Calculated properties

| compound | symmetry | case | theory | result |
|---|---|---|---|---|
| (101̄0) C₃HfZr₂ surface | P3̄m1 | 8.5 Å slab | r2SCAN+rVV10+SOC | surface energy γ 4.25 J/m2 |
| YPdGa2 | Cmcm | - | HSE03 | N(E) within ~0.4 eV of EF 0.359 states/eV per atom |